First-principles data

compound; theory; work per unit area to rigidly separate the interface [J/m^2]; height of the monolayer above the substrate surface [Å]; contact work function [eV]; change in E_vac after adding the 2D layer [eV]
BiOCl monolayer/ZrN(100) interface; r²SCAN+rVV10; 0.948; 2.77; 2.16; 1.77